Computed values

| crystal | symmetry | system | theory | remark | result |
|---|---|---|---|---|---|
| CoCp2 adsorbed on bare amorphous InGaZnO4 | - | coverage 0.86 per nm², intact | rev-vdW-DF2//r²SCAN+rVV10 | not checked against measurements; the gap nearly closes, so it's sensitive to the cell and method; one small patch, and a learned potential made the glass | adsorption energy, negative when adsorption is favourable -1.46 eV |
| EtOH adsorbed on amorphous SiO2 with 4.1 Si-CH3 per nm² | - | coverage 0.69 per nm², intact | rev-vdW-DF2//r²SCAN+rVV10 | not checked against measurements; one small patch, and a learned potential made the glass | adsorption energy, negative when adsorption is favourable -0.46 eV |
| a free-standing (001) film of 4 cation layers cut from antipolar orthorhombic (Pbca) HfO2 | - | indexed on a 10.0 × 5.2 × 5.0 Å cell, bare | r²SCAN+rVV10 | not checked against measurements; the k-mesh can miss a band edge | mean IE of the two faces 6.36 eV; electron affinity referenced to the mean vacuum level of the two surfaces 1.81 eV; calculated bandgap (counting any surface states) 4.55 eV |
| reaction Ru(chd)* → Ru(cyclo[CH2CHCHCHCHCH])* + H* on Ru(10-11) | - | chd: 1,3-cyclohexadiene | r²SCAN+rVV10//rev-vdW-DF2 | the same calculation in rev-vdW-DF2 missed its lab check; the barrier may be too low, as DFT didn't follow the whole path | E_a from the adsorbed reactant 0.66 eV |
| molybdenum | Im-3m | freestanding (100) thin film (t = 0.63 nm), 4 atomic layers, with 10.1 Cl atoms/nm² adsorbed in an ordered layer on the top face, 300 K, current along [011] | RPBE on rescaled r²SCAN geometries | not checked against measurements; the adsorbed atoms are so close that they probably repel and overlap | ballistic conductance per unit width at E − E_F = -0.2 eV 7.64 G₀/nm; ballistic conductance per unit width at E − E_F = -0.1 eV 6.17 G₀/nm; ballistic conductance per unit width at E − E_F = +0.1 eV 6.86 G₀/nm; ballistic conductance per unit width at E − E_F = +0.2 eV 7.47 G₀/nm |
| F adatom on freestanding 1L b-Sb (buckled antimonene) | - | - | rev-vdW-DF2 | not checked against measurements | neutral defect formation energy referenced to F2 gas -2.26 eV |